[r2SCAN+rVV10] Y4CuTeSe2 (P2/m): second-order elastic constant C46 = 22.4 GPa
[r2SCAN+U] Sr4Nb3VO12 (Im-3m): second-order elastic constant C11 = 334 GPa, second-order elastic constant C12 = 87.4 GPa, second-order elastic constant C44 = 80.9 GPa
[DFT (r2SCAN)] PdPt5Zn6 (P2/m): second-order elastic constant C11 = 295 GPa, second-order elastic constant C12 = 140 GPa, second-order elastic constant C13 = 131 GPa, second-order elastic constant C22 = 316 GPa, second-order elastic constant C23 = 131 GPa, second-order elastic constant C33 = 309 GPa
[DFT (r2SCAN)] LiSr3As2H (Pnma): second-order elastic constant C44 = 32.2 GPa, second-order elastic constant C55 = 34.2 GPa, second-order elastic constant C66 = 33.8 GPa